First-principles data

formula & space group & case & theory & remark & surface formation energy [J m-2] \\
\hline
CGaHf$_{2}$ (11$\bar{2}$0) surface & R$\bar{3}$m, no. 166 & 9.8 Å thick & r2SCAN & - & 2.52 \\
MgAg8In2 & C2/m & (110) surface, 8.1 Å film & PET-OMat-S (machine-learned potential) & - & 0.84 \\
Ni$_{3}$Si$_{4}$Ti$_{2}$ (11$\bar{2}$0) surface & P$\bar{3}$m1, no. 164 & 5.7 Å thick & r2SCAN & - & 1.85 \\
Al$_{4}$Ni$_{3}$Pt (100) surface & I4/mmm, no. 139 & 4.1 Å thick & HISS & doubtful: it includes the strain energy of another functional's geometry & 1.77 \\
K$_{2}$PtSb$_{2}$ (100) surface & Cmcm, no. 63 & 10.3 Å thick & mBEEF & doubtful: it includes the strain energy of another functional's geometry & 0.28 \\
AgAl$_{4}$Cu (11$\bar{2}$0) surface & P3m1, no. 156 & 7.1 Å thick & r2SCAN & - & 1.09 \\
V2AlN & P63/mmc & (11-20) surface, 4.3 Å film & HSEsol & doubtful: it includes the strain energy of another functional's geometry & 2.37 \\
Li2BaSrSb2 & P-3m1 & (11-20) surface, 7.2 Å film & LDA & doubtful: it includes the strain energy of another functional's geometry & 0.74 \\
Ta$_{2}$Ti (110) surface & I4/mmm, no. 139 & 11.6 Å thick & r2SCAN & - & 2.31 \\
AuCo$_{2}$CuSn$_{4}$ (10$\bar{1}$0) surface & P$\bar{3}$m1, no. 164 & 10.5 Å thick & HISS & doubtful: it includes the strain energy of another functional's geometry & 1.17 \\
CuHfSi$_{2}$ (100) surface & P4/nmm, no. 129 & 9.1 Å thick & r2SCAN & - & 2.11 \\
Ag$_{2}$In$_{3}$ (100) surface & P4/mbm, no. 127 & 11.2 Å thick & PET-OMat-S (machine-learned potential) & - & 0.44 \\
AlTaTi (10$\bar{1}$0) surface & P6$_{3}$/mmc, no. 194 & 11.8 Å thick & HSE06 & doubtful: it includes the strain energy of another functional's geometry & 2.65 \\
MnRu$_{2}$Ta$_{3}$ (110) surface & P4/mmm, no. 123 & 6.4 Å thick & r²SCAN+rVV10 & - & 3.01 \\
CsCuNa$_{2}$S$_{2}$ (100) surface & I4/mmm, no. 139 & 4.9 Å thick & r2SCAN & doubtful: it includes the strain energy of another functional's geometry & 0.35 \\
C$_{2}$Sn$_{2}$Ta$_{3}$Ti (11$\bar{2}$0) surface & P3m1, no. 156 & 8.0 Å thick & r2SCAN & - & 2.04 \\
NbTa$_{10}$ (001) surface & C2/m, no. 12 & 21.3 Å thick & PBEsol & - & 2.92 \\
Mg$_{2}$S$_{4}$SeZn$_{3}$ (100) surface & Imm2, no. 44 & 7.8 Å thick & r2SCAN & - & 0.53 \\
CoTi$_{4}$Zr (110) surface & P4/mmm, no. 123 & 8.3 Å thick & r2SCAN & doubtful & 1.82 \\
YSc2Te4 & C2/m & (001) surface, 19.2 Å film & PBEsol & - & 0.95 \\
C$_{3}$Mo$_{2}$W$_{4}$ (010) surface & Cm, no. 8 & 18.0 Å thick & r²SCAN+rVV10 & doubtful: it includes the strain energy of another functional's geometry & 3.58 \\
GaMg$_{4}$Sn$_{5}$ (110) surface & P4/mmm, no. 123 & 9.4 Å thick & HISS & doubtful: it includes the strain energy of another functional's geometry & 0.45 \\
CoRhTa$_{4}$ (101) surface & P4/mcc, no. 124 & 5.8 Å thick & PET-OMat-S (machine-learned potential) & - & 2.48 \\
Ni2Cu & I41/amd & (001) surface, 5.2 Å film & HISS & doubtful: it includes the strain energy of another functional's geometry & 0.65 \\